First-principles data

cubic Ag1 Pt1 Sb1 Zn1 (space group F-43m, #216) was studied in vdW-DF3-opt2, where its calculated band gap equals 0.00 eV. Within r²SCAN+SOC, cubic Au1 Mg1 Sc2 (space group Fm-3m, #225) is found to have an atomic volume of 20.4 Å³/atom. rutile VO2 was studied in PBEsol+DMFT, where its largest long-lived d-shell local moment in the paramagnetic state equals 0.614 μB, its max. instantaneous d moment equals 1.571 μB and its quasiparticle mass enhancement factor m*/m_b equals 1.954. Within PET-MAD-S 1.6 (machine-learned potential), Ti6PdIn (space group Pm-3) is found to have a longitudinal sound speed in the polycrystalline material of 5.530 km s⁻¹, a transverse elastic wave velocity in the polycrystal of 3.008 km s⁻¹ and a Debye characteristic temperature from elastic data of 389.4 K. Within DFT-PBEsol, monoclinic Au1 Br1 Cl1 I1 Na4 (space group P2/m, #10) (-1.6% [001] uniaxial strain) is found to have a strain energy of 0.539 meV/atom and a uniaxial tensile stress (negative in compression) of -0.401 GPa. Within MS0, tetragonal Ir1 Rh1 Sn1 Ti1 (space group I-4m2, #119) is found to have a density of states N(E) averaged over approximately E_F ± 0.4 eV of 0.309 states/eV per atom and an energy relative to the composition-weighted average of TiRh2Sn and TiIr2Sn in their I4/mmm forms of -12.27 meV/atom. monoclinic Co3 Cu1 Pt2 (space group P2/m, #10) was studied in DFT-PBEsol, where its net magnetic moment μ equals 0.98 μB per atom. monoclinic Ca1 Pb1 Sn2 Te4 (space group P2/m, #10) was studied in DFT-PBEsol, where its Debye characteristic temperature from elastic data equals 207.2 K. HfPtCu2 (space group P4/mmm) was studied in DFT (r2SCAN), where its lattice parameter a equals 3.837 Å, its unit-cell parameter c equals 4.086 Å, its calculated density equals 13.82 g/cm^3 and its average nearest-neighbor distance ⟨d_NN⟩ equals 2.713 Å. Within DFT (r2SCAN), In3GaAlN5 (space group R3m) is found to have a lowest optical phonon frequency at Γ (imaginary shown as negative) of 58.55 cm^-1. Within DFT (r2SCAN), rhombohedral Ge1 Si3 Sn6 (space group R3m, #160) (uniaxial strain ∥ [11-20]: +1%, transverse dimensions constant) is found to have an average nearest-neighbor distance ⟨d_NN⟩ of 2.596 Å, a minimum first-shell coordination distance d_min of Sn of 2.598 Å and a maximum first-shell bond length around tin of 2.851 Å. Within hybrid DFT (HSE06), tetragonal Al1 Co2 Ga5 Ti4 (space group I4mm, #107) (remark: doubtful) is found to have an energy relative to the composition-weighted average of Ti2CoAl3 and Ti2CoGa3 in their P4/mmm forms of -18.08 meV/atom.